Computed values

Cr(CO)<sub>6</sub> adsorbed on OH-terminated amorphous Al<sub>2</sub>O<sub>3</sub> (7.2 OH nm⁻²), 0.90 intact molecules per nm²; HSE06-D3//r²SCAN+rVV10 (remark: not checked against measurements; one small patch, and a learned potential made the glass; the surface is metastable, as it has a lower form; a bond of the surface opens); adsorption energy, negative when adsorption is favourable -0.88 eV
CH<sub>2</sub>F<sub>2</sub> on 1 ML fcc-site H preadsorbed on Ru(0001), 0.99 intact molecules per nm²; r²SCAN+rVV10 (remark: not checked against measurements); adsorption energy, negative when adsorption is favourable -0.24 eV
MoCl<sub>5</sub> adsorption complex on clean Mo(110), 0.89 intact molecules per nm²; r²SCAN+rVV10 (remark: this method missed its lab check; at best metastable, as a reacted form is lower in r2SCAN+rVV10); adsorption energy, negative when adsorption is favourable -6.78 eV
CH2CNH adsorbed on Rh(111); rev-vdW-DF2 (remark: this method missed its lab check); surface binding energy of the adsorbate, E<sub>b</sub> (negative if bound) -2.39 eV; formation energy referenced to gas-phase CH<sub>4</sub>, NH<sub>3</sub> and H<sub>2</sub> 1.92 eV
SiH2(NHtBu)2 adsorbed on bare Ir(111), 0.63 intact molecules per nm²; vdW-DF2 (remark: the same calculation in r2SCAN+rVV10 missed its lab check; at best metastable, as a reacted form is lower in r2SCAN+rVV10); adsorption energy, negative when adsorption is favourable -1.11 eV
EtCOOH adsorbed on β-Si3N4(0001) with 6.0 NH2 and 6.0 NH per nm², 0.67 intact molecules per nm²; ωB97M-V//r²SCAN+rVV10 (remark: not checked against measurements); adsorption energy, negative when adsorption is favourable -0.71 eV
WF<sub>6</sub>/Ge(100)-(2×1)-H (one H bonded to each dimer atom), 0.78 intact molecules per nm²; rev-vdW-DF2//r²SCAN+rVV10 (remark: not checked against measurements; the gap nearly closes, so it's sensitive to the cell and method); adsorption energy, negative when adsorption is favourable -0.30 eV
HNMe2 adsorbed on α-cristobalite SiO2(101) with 2.4 OSiMe3 and 2.4 OH per nm², 0.61 intact molecules per nm²; RPA+rSE@PBEsol//r²SCAN+rVV10 (remark: not checked against measurements; distant slab atoms move, so it may depend on the cell's size; one of several forms of this termination); adsorption energy, negative when adsorption is favourable -0.66 eV
AlCl3 adsorption complex on OH-covered amorphous HfO2, with 6.7 OH groups/nm², coverage 0.84 per nm², intact; RPBE-D3//r²SCAN+rVV10 (remark: not checked against measurements; one small patch, and a learned potential made the glass; counts from the monomer, though the vapour can be largely dimers; a bond of the surface opens); adsorption energy, negative when adsorption is favourable -2.47 eV
HNEt2 adsorbed on hydroxylated monoclinic ZrO2(-111), with 4.5 bridging OH per nm², coverage 0.75 per nm², intact; HSE06-D3//r²SCAN+rVV10 (remark: not checked against measurements); adsorption energy, negative when adsorption is favourable -1.40 eV
Si2Cl6 adsorbed on Si(100)-(2×1), with one OH and one H on each dimer, and every OH on the same side of the row, coverage 0.85 per nm², intact; ωB97M-V//r²SCAN+rVV10 (remark: not checked against measurements); adsorption energy, negative when adsorption is favourable -0.75 eV
Zr(NMe2)4 adsorbed on TiN(111), with a full layer of O in the places of the next N, and H on one O in three, 0.62 intact molecules per nm²; vdW-DF2 (remark: not checked against measurements; an idealized termination; at best metastable, as a reacted form is lower in r2SCAN+rVV10); adsorption energy, negative when adsorption is favourable -1.04 eV
SiMe3(NMe2) adsorbed on bare amorphous InGaZnO4, 0.86 intact molecules per nm²; r²SCAN+rVV10 (remark: not checked against measurements; one small patch, and a learned potential made the glass); adsorption energy, negative when adsorption is favourable -1.97 eV
SiMe3(OMe) adsorbed on hydroxylated anatase TiO2(001), with 4.7 terminal OH per nm², 0.78 intact molecules per nm²; RPA@PBEsol//r²SCAN+rVV10 (remark: not checked against measurements; the real surface's reconstruction is left out); adsorption energy, negative when adsorption is favourable -0.72 eV
Zr(NMe2)4 adsorbed on bare NiSi(010), in the setting Pnma, whose b is the shortest axis, 0.44 intact molecules per nm²; r²SCAN+rVV10 (remark: not checked against measurements; partly dissociated, with a bond stretched by over 18%; the thin slab distorts; the surface is metastable, as it has a lower form); adsorption energy, negative when adsorption is favourable -3.88 eV
CoCp2 adsorbed on bare cubic TaN(100), distorted, 0.65 intact molecules per nm²; rev-vdW-DF2 (remark: the same calculation in r2SCAN+rVV10 missed its lab check; partly dissociated, with a bond stretched by over 18%; the thin slab distorts; the surface is metastable, as it has a lower form); adsorption energy, negative when adsorption is favourable -2.09 eV